DFT results

With DFT (r2SCAN), we obtain for diffusion of the pair of substitutional Cu and a vacancy on N sites along the Σ5 (310)[001] symmetric tilt grain boundary in rock-salt TiN (remark: not checked against measurements) a segregation energy from the same defect in bulk TiN (negative if bound) of -4.41 eV.